{"compound": "polar orthorhombic (Pca21) ZrO2", "system": "(001) film at +2% biaxial strain, uniform polarization reversal with oxygen crossing the cation planes, through Pbcm", "method": "r2SCAN+rVV10", "volume per cation site (at the transition state) [Å³]": 33.63, "calculated band gap (at the transition state) [eV]": 4.0}
{"compound": "t-phase Hf0.75Zr0.25O2 (P42/nmc) with 6.25% Ga (cation-site basis) and 1.56% compensating O vacancies (O-site basis)", "system": "stress-free, one quasi-random Hf23Zr7Ga2O63 cell", "method": "r2SCAN+rVV10", "remark": "the tetragonal cell is distorted, and is tetragonal only on average", "volume per cation site [Å³]": 33.08}
{"compound": "planar-constrained hexagonal h-GaN with 4.17% of the cations replaced by Mg and 4.17% by Si", "system": "stress-free, one quasi-random Ga44Mg2Si2N48 cell", "method": "r2SCAN+rVV10", "volume per cation site [Å³]": 21.99, "c/a ratio": 1.410}
{"compound": "wurtzite Al0.75Sc0.25N doped with Hf (12.5% of cation sites), charge-compensated by cation vacancies (4.17% of cation sites)", "system": "stress-free, one quasi-random Al28Sc12Hf6N48 cell, uniform polarization reversal through the layered hexagonal structure", "method": "r2SCAN+rVV10", "volume per cation site (at the transition state) [Å³]": 22.59, "c/a ratio (at the transition state)": 1.292, "calculated band gap (at the transition state) [eV]": 2.3}
{"compound": "wurtzite AlN with Mg on 4.17% of the cation sites and Sn on 4.17% of the cation sites", "system": "stress-free, one quasi-random Al44Mg2Sn2N48 cell, lowest unconstrained path found for polarization reversal in 48 formula units", "method": "r2SCAN+rVV10", "volume per cation site (at the transition state) [Å³]": 21.67, "c/a ratio (at the transition state)": 1.620, "calculated band gap (at the transition state) [eV]": 3.7}
{"compound": "tetragonal (P42/nmc) HfO2 with Al on 12.5% of the cation sites and compensating vacancies on 3.12% of the O sites", "system": "stress-free, one quasi-random Hf28Al4O62 cell", "method": "r2SCAN+rVV10", "remark": "the tetragonal cell is distorted, and is tetragonal only on average", "volume per cation site [Å³]": 32.81}
{"compound": "Ti-substituted Pca2₁ Hf0.5Zr0.5O2, 12.5% of cation sites", "system": "(111) film at 0% biaxial strain, one quasi-random Hf14Zr14Ti4O64 cell", "method": "r2SCAN+rVV10", "volume per cation site [Å³]": 32.92, "mean polar displacement of the anions from their fluorite sites [Å]": 0.276, "mean in-plane stress (positive if tensile) [GPa]": -0.2}
{"compound": "wz-ZnO with a cation-site Be concentration of 8.33%", "system": "(0001) film at -3% biaxial strain, one quasi-random Zn44Be4O48 cell", "method": "r2SCAN+rVV10", "volume per cation site [Å³]": 21.69, "c/a ratio": 1.710, "mean internal parameter u": 0.3648, "mean in-plane stress (positive if tensile) [GPa]": -7.4}
{"compound": "Sc,F-codoped polar orthorhombic HfO2 (Pca2₁) with Sc on 3.12% of cation sites and F on 1.56% of anion sites", "system": "stress-free, one quasi-random Hf31ScO63F cell, uniform polarization reversal with oxygen crossing the cation planes, through Pbcm", "method": "r2SCAN+rVV10", "volume per cation site (at the transition state) [Å³]": 32.32, "calculated band gap (at the transition state) [eV]": 4.9}
{"compound": "rock salt Al0.75Sc0.25N with P on 8.33% of the anion sites", "system": "stress-free, one quasi-random Al36Sc12P4N44 cell", "method": "r2SCAN+rVV10", "volume per cation site [Å³]": 19.82}
{"compound": "Hf0.5Zr0.5O2:Y (6.25 cat%) in the monoclinic P21/c phase with compensating V_O on 1.56% of sites", "system": "clamped to the polar phase's (001) plane at 0% biaxial strain, in its own lowest orientation, one quasi-random Hf15Zr15Y2O63 cell", "method": "r2SCAN+rVV10", "volume per cation site [Å³]": 34.83, "mean in-plane stress (positive if tensile) [GPa]": -1.2}
{"compound": "Sn-substituted Pca2₁ ZrO2, 12.5% of cation sites", "system": "stress-free, one quasi-random Zr28Sn4O64 cell, uniform polarization reversal with oxygen crossing the cation planes, through Pbcm", "method": "r2SCAN+rVV10", "volume per cation site (at the transition state) [Å³]": 32.99, "calculated band gap (at the transition state) [eV]": 4.2}